{"formula": "Ta(110) + 0.8 Cl nm⁻² (terrace)", "case": "etch step *TaCl3 + *Cl → TaCl4(g) (the Ta is an adatom, and takes Cl from the terrace), 1.23 nm² surface cell", "xc": "r2SCAN+rVV10", "remark": "its electronic state is in doubt", "Ta-Cl distance at the transition state (a bond that the reaction forms) [Å]": 2.84, "Ta-Cl distance at the transition state (a bond that the reaction breaks, shortest of 3) [Å]": 2.54, "Ta-Cl distance at the transition state (a bond that the reaction breaks, longest of 3) [Å]": 4.35, "lower bound on the transition state's imaginary frequency [cm-1]": 93}
{"formula": "bare (0001) face of ruthenium", "case": "reaction TaCl5 → TaCl4* + Cl*, 1.01 nm² supercell", "xc": "r2SCAN+rVV10", "Ta-Cl distance at the transition state (a bond that the reaction breaks) [Å]": 3.09, "lower bound on the transition state's imaginary frequency [cm-1]": 117, "zero-point correction to the transition-state energy (relative to the separated reactants) [eV]": 0.00}